DFT results

- copper antimony disulfide (Pnma), P = 3 GPa: M08-HX calculated smallest direct gap 4.454 eV, median energy of the optical transitions 7.187 eV [measured: CuSbS2 (Pnma) at ambient pressure: smallest direct gap 1.6 eV (300 K, optical absorption)]
- Cu4In2Al2S6TeSe (P1), P = 2 GPa: HSE06 calculated band gap 1.92 eV
- KNaCu2TeSe (P-3m1): PBEsol volume 23.6 Å³/atom
- Sr2Mg2SiGe (Pmma): r2SCAN+SOC (remark: doubtful: it includes the strain energy of another functional's geometry) energy relative to the P4mm order -0.050 meV/atom
- manganese disilicide (Fm-3m): PBEsol magnetic moment 0.48 μB/atom
- LuScGa2O6 (P-3): MACE-MPA-0 (machine-learned potential) elastic constant C44 110.0 GPa, Poisson's ratio (Hill average) 0.291, longitudinal speed of sound in a polycrystal 6.486 km/s, transverse speed of sound in a polycrystal 3.520 km/s, elastic Debye temperature 516.0 K
- ordered GaTe0.5Se0.5 (P6_3mc): mTASK hole mass (harmonic mean over directions) 0.433 m_e
- FeTe (Cmcm), on the lattice of VTe: AM05 magnetic moment 0.00 μB/atom
- C12H12Br2Cl2CuN2 (P-1): BEEF-vdW magnetic moment 0.03 μB/atom
- Cs2CdTe2 (Ibam): HSE06 density 4.511 g/cm³, mean distance to the nearest neighbour 3.287 Å, lattice constant a 8.032 Å, lattice constant b 15.48 Å, lattice constant c 7.502 Å, mean distance from the Te site to its 2 nearest neighbours 2.886 Å
- In2Ga2N2AsSb (C2): r2SCAN density of states within about 0.2 eV of the Fermi level 0.057 states/eV per atom
- Mo2Re2S3Te5 (P3m1): rVV10 lattice constant a 3.467 Å, lattice constant c 26.77 Å, density 7.740 g/cm³, mean distance to the nearest neighbour 2.626 Å
- Ba3RuFe2S9 (P-3m1): OFR2 density of states within about 0.4 eV of the Fermi level 0.730 states/eV per atom, spin polarisation near the Fermi level -32.15 %, largest spin moment on one atom 2.897 μB
- Ti2Al (Cmcm): MS-PBEl volume 16.7 Å³/atom
- WAu3 (Pmmn): LDA (remark: doubtful: it includes the strain energy of another functional's geometry) formation energy 0.45 eV/atom
- Lu3GeS2 (C2/c): PBEsol formation energy -1.65 eV/atom